DFT results

Cu4ScY in C2/m, monoclinic | GGA-PBEsol | density of states within about 0.2 eV of the Fermi level 0.408 states/eV per atom | shear modulus (Hill average) 31.51 GPa | Young's modulus (Hill average) 85.03 GPa | Poisson's ratio (Hill average) 0.349 | longitudinal speed of sound in a polycrystal 4.480 km/s | transverse speed of sound in a polycrystal 2.155 km/s
Ta2As in P-62m | GGA-PBEsol | density of states within about 0.2 eV of the Fermi level 0.473 states/eV per atom